* Cu1 Ni1 Pd1 Sn1 (space group Pmn2_1): DFT (LDA) minimum optical phonon frequency ω_min at the Γ point (imaginary modes negative) 96.05 cm⁻¹
* Ga4 S2 Se1 Te1 (space group P3m1): PET-MAD-S 1.6+D3(BJ) (machine-learned potential) minimum optical phonon frequency ω_min at the Γ point (imaginary modes negative) 21.44 cm⁻¹
* trigonal K3NaSe2O8, ε = +3% along [1-100], all other strain components zero: DFT (r2SCAN) minimum optical phonon frequency ω_min at the Γ point (imaginary modes negative) 30.40 cm⁻¹, orientationally averaged electronic relative permittivity ε_r,∞ 2.396, mean long-wavelength refractive index 1.548
* wurtzite magnesium telluride: DFT (PBE) minimum optical phonon frequency ω_min at the Γ point (imaginary modes negative) 39.43 cm⁻¹
* Pb1 S2 Zn1 (space group R-3m): PET-OMat-S (machine-learned potential) minimum optical phonon frequency ω_min at the Γ point (imaginary modes negative) -69.49 cm⁻¹
* Al4 As1 Ga1 P4 (space group R3m): DFT (r2SCAN) minimum optical phonon frequency ω_min at the Γ point (imaginary modes negative) 60.79 cm⁻¹
* D019 Ti3Ga (space group P6_3/mmc), -1.5% [11-20] uniaxial strain: DFT (PBEsol) minimum optical phonon frequency ω_min at the Γ point (imaginary modes negative) 131.7 cm⁻¹
* Al1 Co1 Mn1 Nb1 (space group F-43m), -1.5% biaxial strain parallel to (001): DFT (LDA) minimum optical phonon frequency ω_min at the Γ point (imaginary modes negative) 233.2 cm⁻¹
* YSc (space group P-6m2): DFT (PBEsol) minimum optical phonon frequency ω_min at the Γ point (imaginary modes negative) 113.6 cm⁻¹
* ZrSnS4, sheet, +1.5% uniaxial strain in its plane, at right angles to a shortest lattice vector: PET-MAD-S 1.6+D3(BJ) (machine-learned potential) minimum optical phonon frequency ω_min at the Γ point (imaginary modes negative) 55.48 cm⁻¹
* niobium monophosphide (space group I4_1md), +1.5% biaxial strain parallel to (110): DFT (PBEsol) minimum optical phonon frequency ω_min at the Γ point (imaginary modes negative) 179.5 cm⁻¹
* GeSi3 (space group C2): DFT (PBEsol) minimum optical phonon frequency ω_min at the Γ point (imaginary modes negative) 85.29 cm⁻¹
* θ-CuGa2: vdW-DF-cx minimum optical phonon frequency ω_min at the Γ point (imaginary modes negative) 67.76 cm⁻¹
* molybdenum(IV) telluride, freestanding sheet: DFT (PBE) minimum optical phonon frequency ω_min at the Γ point (imaginary modes negative) 113.4 cm⁻¹
* Al3 As2 In1 P2 (space group Pmm2): DFT (PBEsol) minimum optical phonon frequency ω_min at the Γ point (imaginary modes negative) 59.76 cm⁻¹
* Ga1 In3 Se2 Te2 (space group P3m1): PBE+D3(BJ) minimum optical phonon frequency ω_min at the Γ point (imaginary modes negative) 18.23 cm⁻¹
* LiBeAs (space group P63/mmc): DFT (PBE) minimum optical phonon frequency ω_min at the Γ point (imaginary modes negative) 69.33 cm⁻¹, orientationally averaged electronic relative permittivity ε_r,∞ 11.05, mean long-wavelength refractive index 3.324
* bismuth oxyselenide (space group I4/mmm), +3% [001] uniaxial strain: PBE+D3(BJ) minimum optical phonon frequency ω_min at the Γ point (imaginary modes negative) 45.97 cm⁻¹
* Co2 Fe3 Ni1 (space group P-3m1): EAM (force field) minimum optical phonon frequency ω_min at the Γ point (imaginary modes negative) 136.5 cm⁻¹
* Ga2AlP3 (space group P3m1): DFT (LDA) minimum optical phonon frequency ω_min at the Γ point (imaginary modes negative) 74.33 cm⁻¹, orientationally averaged electronic relative permittivity ε_r,∞ 9.817
* Cu1 K5 Se3 (space group P-62m): PET-OMat-S (machine-learned potential) minimum optical phonon frequency ω_min at the Γ point (imaginary modes negative) 41.24 cm⁻¹
* cubic tungstia: DFT (PBEsol) minimum optical phonon frequency ω_min at the Γ point (imaginary modes negative) -249.3 cm⁻¹
* C1 Ge11 (space group P3m1): MACE-MPA-0 (machine-learned potential) minimum optical phonon frequency ω_min at the Γ point (imaginary modes negative) 37.37 cm⁻¹
* Al1 Cu4 In3 O8 (space group C2/m): SevenNet-l3i5 (machine-learned potential) minimum optical phonon frequency ω_min at the Γ point (imaginary modes negative) 63.00 cm⁻¹